Calculations on C on O's site in monoclinic ZrO2 (space group P21/c) (on the O site with 3 Zr neighbours at a mean 2.09 Å, net spin 1 μB at charge +5 and 0 μB at charge +4, in a metastable form at charge +4) with DD-r2SCAN (remark: it has rearranged away from the named sites; one charge is never the lowest (negative U); such values missed their lab check) yield a vertical emission energy for radiative electron capture at charge state +5 of 1.19 eV and an E$_{abs}$ for electron photoemission to the conduction band from q = +4 (vertical) of 4.74 eV.